Computed values

Q: What does PBE give for monoclinic SnSi4 [Cm] ((010) in-plane biaxial strain of +1%)?
A: The calculated energy band gap is 0.2 eV.

Task: estimate the PBE result for a 2D form of tantalum disulphide (+1.6% in-plane biaxial strain).
Answer: work function Φ 5.1 eV

Q: What does PBE+rVV10L give for WMoN2 [P-3m1] (+2.4% biaxial strain in the (0001) plane)?
A: The density of states within about 0.2 eV of the Fermi energy is 0.459 states/eV per atom, the average Fermi velocity is 6.950 10⁵ m/s, the ΔE vs. the undeformed cell is 22.95 meV per atom and the mean biaxial stress (tension positive) is 14.56 GPa.

When Mn4N (Pm-3m) is measured, the formation enthalpy is -30.3 kcal/mol (ε, 298.15 K, combustion calorimetry).
Q: What does r2SCAN give for Mn4N [Pm-3m] (remark: doubtful: it includes the strain energy of another functional's geometry)?
A: The formation enthalpy is 0.0 eV/atom.